{"compound": "bare InP(110)", "system": "C atom (in C2H6Ga; bonded to 3 H and Ga; one of 2 alike) of reacted GaMe3 (split into C2H6Ga (on P) and CH3 (on In)), coverage 0.68 per nm²", "method": "HSE06 ΔSCF on r2SCAN+rVV10 geometries", "remark": "its lab check passed, but had no case like this; other products may be lower", "core-level C 1s binding energy (from the vacuum level of the adsorbate-free surface, calibrated to one measured line) [eV]": 288.86}
{"compound": "beta-Ga2O3", "system": "N(O)-V(O) associate, in the energetically most favorable arrangement on its migration route", "method": "r2SCAN meta-GGA", "remark": "a rival form or path lies close; not checked against measurements", "lowest principal value of the elastic dipole (positive if it expands the crystal) (charge -1, Fermi level at the valence band top) [eV]": -6.6, "middle principal value of the elastic dipole (positive if it expands the crystal) (charge -1, Fermi level at the valence band top) [eV]": 1.8, "highest principal value of the elastic dipole (positive if it expands the crystal) (charge -1, Fermi level at the valence band top) [eV]": 5.5}
{"compound": "gas-phase abstraction Ir(acac)(CO)2 + H → Ir(CH3C(O)CHC(CH2)O)(CO)2 + H2", "system": "acac: acetylacetonate", "method": "r2SCAN-D4//ωB97X-D3(BJ)", "remark": "the same calculation in ωB97M-V missed its lab check on activation energies", "activation enthalpy at 298 K (from separated reactants, doublet path) [kJ/mol]": -2.5}
{"compound": "Si0.25Ge0.75(001)-(2×1) with H background coverage around the reaction site", "system": "reaction Cl* + H* → HCl(g) (recombinative desorption) at the two atoms of one dimer (Si-Cl and Si-H), cell cross-section 2.51 nm² parallel to the surface", "method": "r2SCAN+rVV10", "remark": "this method missed its lab check on barriers; one random arrangement of the alloy", "activation barrier [eV]": 2.75, "reverse barrier (from the adsorbed products) [eV]": 0.01, "overall barrier (largest rise from any state to a later one, desorption included) [eV]": 3.01}